Simulation summary

DFT-r2SCAN predicts that an isolated Sn solute atom in TaPd in P4/nmm, no. 129 (remark: it replaces Ta; with a chemical potential of -0.13 eV for the replaced atom) has a heat of solution from its element of -0.06 eV.
r2SCAN with HSE06 band edges gives O vacancy in V2WO8 in Cm (site 2a at 0.0 0 0.62) (remark: further charges may be stable) a unpaired electrons (charge +2) of 0.00 and a unpaired electrons (charge +1) of 1.